Simulation summary

At the HSE level, lanthanum-doped wurtzite Al0.75Sc0.25N (4.17% of cation sites) (single-domain, fully relaxed Al34Sc12La2N48 supercell, one special quasi-random structure) (remark: not checked against measurements) shows a piezoelectric constant e33 of 2.07 C/m², a piezoelectric constant e31 of -0.68 C/m², a piezoelectric constant e15 of -0.36 C/m² and a piezoelectric constant e31,f of a clamped film of -1.71 C/m².

At the HSE level, boron-doped wurtzite GaN (25% of cation sites) (single-domain, fully relaxed Ga36B12N48 supercell, one special quasi-random structure) (remark: not checked against measurements) shows a piezoelectric constant e33 of 0.14 C/m², a piezoelectric constant e31 of -0.40 C/m², a piezoelectric constant e15 of -0.18 C/m² and a piezoelectric constant e31,f of a clamped film of -0.44 C/m².

At the DFT-LDA level, Hf0.5Zr0.5O2:Ce (Pca2₁, Ce on 6.25% of cation sites) (ε_biax = -2%, (001) film, one Hf15Zr15Ce2O64 SQS, monodomain, axes: 1 long, 3 along P (P = 0 in fluorite)) (remark: not checked against measurements) shows a piezoelectric constant e33 of -1.15 C/m², a piezoelectric constant e31 of -0.61 C/m², a piezoelectric constant e32 of -1.62 C/m², a piezoelectric constant e15 of 0.06 C/m² and a piezoelectric constant e24 of 0.90 C/m².

According to r²SCAN, polar orthorhombic (Pca21) HfO2 with Gd on 6.25% of the cation sites and compensating vacancies on 1.56% of the O sites (unstressed, one Hf30Gd2O63 special quasi-random structure, single-domain, long axis labelled 1, positive 3 along the polarization relative to the fluorite parent phase) (remark: not checked against measurements) has a piezoelectric constant e33 of -1.29 C/m², a piezoelectric constant e31 of -1.68 C/m², a piezoelectric constant e32 of -1.45 C/m², a piezoelectric constant e15 of -0.27 C/m² and a piezoelectric constant e24 of 0.59 C/m².

According to r²SCAN, polar orthorhombic (Pca21) ZrO2 ((101) film at 0% biaxial strain, single domain, axis 1 the long one and 3 along the polarization as counted from fluorite) (remark: not checked against measurements) has a piezoelectric constant e33 of -1.49 C/m², a piezoelectric constant e31 of -1.94 C/m², a piezoelectric constant e32 of -1.91 C/m², a piezoelectric constant e15 of -0.31 C/m² and a piezoelectric constant e24 of 0.74 C/m².

According to DFT-LDA, gallium-doped wurtzite Al0.67Sc0.33N (8.33% of cation sites) ((0001) film, biaxial strain ε = 0%, one Al28Sc16Ga4N48 quasirandom cell, no domain walls) (remark: not checked against measurements) has a piezoelectric constant e33 of 2.76 C/m², a piezoelectric constant e31 of -0.80 C/m², a piezoelectric constant e15 of -0.27 C/m² and a piezoelectric constant e31,f of a clamped film of -2.82 C/m².

At the r²SCAN+rVV10 level, wurtzite AlN co-doped with Ca (8.33% of cation sites) and Zr (8.33% of cation sites) ((0001) film, biaxial strain ε = +3%, one Al40Ca4Zr4N48 quasirandom cell, no domain walls) (remark: not checked against measurements) shows a piezoelectric constant e33 of 2.50 C/m², a piezoelectric constant e31 of -0.48 C/m², a piezoelectric constant e15 of -0.15 C/m² and a piezoelectric constant e31,f of a clamped film of -1.74 C/m².

According to GGA-PBEsol, wurtzite GaN with Sc on 33.3% of the cation sites, with the dopants filling adjacent basal planes in turn (stress-free, Ga32Sc16N48 cell, single domain) (remark: not checked against measurements) has a piezoelectric constant e33 of 0.98 C/m², a piezoelectric constant e31 of -0.37 C/m², a piezoelectric constant e15 of -0.36 C/m² and a piezoelectric constant e31,f of a clamped film of -0.76 C/m².

According to GGA-PBEsol, polar orthorhombic (Pca21) Hf0.5Zr0.5O2 with Al on 12.5% of the cation sites and compensating vacancies on 3.12% of the O sites ((111) film at 0% biaxial strain, one quasi-random Hf14Zr14Al4O62 cell, single domain, axis 1 the long one and 3 along the polarization as counted from fluorite) (remark: not checked against measurements; a more distorted form of the stress-free polar phase is lower; linear only in small strains) has a piezoelectric constant e33 of -2.78 C/m², a piezoelectric constant e31 of -1.00 C/m², a piezoelectric constant e32 of -1.57 C/m², a piezoelectric constant e15 of -0.19 C/m² and a piezoelectric constant e24 of 0.65 C/m².

At the r²SCAN level, polar orthorhombic (Pca21) HfO2 with Sc on 12.5% of the cation sites and compensating vacancies on 3.12% of the O sites (ε_biax = 0%, (111) film, one Hf28Sc4O62 SQS, monodomain, axes: 1 long, 3 along P (P = 0 in fluorite)) (remark: not checked against measurements) shows a piezoelectric constant e33 of -0.78 C/m², a piezoelectric constant e31 of -1.09 C/m², a piezoelectric constant e32 of -0.98 C/m², a piezoelectric constant e15 of -0.10 C/m² and a piezoelectric constant e24 of 0.59 C/m².

According to r²SCAN+rVV10, wurtzite GaN co-doped with Mg (8.33% of cation sites) and Zr (8.33% of cation sites) (single-domain, fully relaxed Ga40Mg4Zr4N48 supercell, one special quasi-random structure) (remark: not checked against measurements) has a piezoelectric constant e33 of 1.25 C/m², a piezoelectric constant e31 of -0.50 C/m², a piezoelectric constant e15 of -0.31 C/m² and a piezoelectric constant e31,f of a clamped film of -0.92 C/m².

According to r²SCAN, La,Y-codoped polar orthorhombic (Pca2_1) ZrO2 with La on 3.12% and Y on 3.12% of the cation sites and compensating vacancies on 1.56% of the O sites (unstressed, one Zr30LaYO63 special quasi-random structure, single-domain, long axis labelled 1, positive 3 along the polarization relative to the fluorite parent phase) (remark: not checked against measurements) has a piezoelectric constant e33 of -1.51 C/m², a piezoelectric constant e31 of -1.72 C/m², a piezoelectric constant e32 of -1.97 C/m², a piezoelectric constant e15 of -0.28 C/m² and a piezoelectric constant e24 of 0.67 C/m².

According to r²SCAN, wurtzite AlN co-doped with Be (4.17% of cation sites) and Hf (4.17% of cation sites) (single-domain, fully relaxed Al44Be2Hf2N48 supercell, one special quasi-random structure) (remark: not checked against measurements) has a piezoelectric constant e33 of 1.58 C/m², a piezoelectric constant e31 of -0.56 C/m², a piezoelectric constant e15 of -0.27 C/m² and a piezoelectric constant e31,f of a clamped film of -1.06 C/m².

According to DFT-LDA, polar orthorhombic (Pca21) Hf0.5Zr0.5O2 with Sc on 6.25% of the cation sites and compensating vacancies on 1.56% of the O sites (ε_biax = -2%, (001) film, one Hf15Zr15Sc2O63 SQS, monodomain, axes: 1 long, 3 along P (P = 0 in fluorite)) (remark: not checked against measurements; functionals disagree widely) has a piezoelectric constant e33 of -0.85 C/m².

At the r²SCAN+rVV10 level, wurtzite AlN co-doped with Mg (16.7% of cation sites) and Zr (16.7% of cation sites) ((0001) film, biaxial strain ε = +2%, one Al32Mg8Zr8N48 quasirandom cell, no domain walls) (remark: not checked against measurements) shows a piezoelectric constant e33 of 3.04 C/m², a piezoelectric constant e31 of -0.63 C/m², a piezoelectric constant e15 of -0.16 C/m² and a piezoelectric constant e31,f of a clamped film of -2.60 C/m².

According to r²SCAN+rVV10, La,Sc-codoped polar orthorhombic (Pca2_1) Hf0.5Zr0.5O2 with La on 6.25% and Sc on 6.25% of the cation sites and compensating vacancies on 3.12% of the O sites (unstressed, one Hf14Zr14La2Sc2O62 special quasi-random structure, single-domain, long axis labelled 1, positive 3 along the polarization relative to the fluorite parent phase) (remark: not checked against measurements; the polar phase is strongly distorted) has a piezoelectric constant e33 of -0.57 C/m², a piezoelectric constant e31 of 0.27 C/m², a piezoelectric constant e32 of -0.94 C/m², a piezoelectric constant e15 of 0.24 C/m² and a piezoelectric constant e24 of 0.80 C/m².